According to r2SCAN+rVV10, a free-standing (111) film of 5 cation layers cut from polar orthorhombic (Pca21) ZrO2 (polar axis c, with 1 × (3 O replaced by 2 N) on each face per 46 Å² cell) (remark: not checked against measurements; it may have no barrier to the lower form; only metastable) has a mean cation–anion bond length in cation layer 1 (numbered from the positively polarized face) of 2.144 angstrom, a mean cation–anion bond length in cation layer 2 (numbered from the positively polarized face) of 2.142 angstrom, a mean cation–anion bond length in cation layer 3 (numbered from the positively polarized face) of 2.128 angstrom, a mean cation–anion bond length in cation layer 4 (numbered from the positively polarized face) of 2.144 angstrom and a mean cation–anion bond length in cation layer 5 (numbered from the positively polarized face) of 2.129 angstrom.